The band of the O-H stretch of hydrogen-bonded OH bonded to Si (the higher in wavenumber of 2 such; one mode per cell) at the reacting site after the step O-H* + Hf(OiPr)4 → O-Hf(OiPr)3* + iPrOH on SiO2(101) (α-cristobalite, 4.9 single silanols/nm²) (simulation cell of 1.6 nm²) was studied in r²SCAN+rVV10 (remark: such values missed their lab check in r2SCAN+rVV10; the product may have lower forms; rough for a hydrogen-bonded group), where its band position with Morse anharmonic correction equals 3232 cm-1.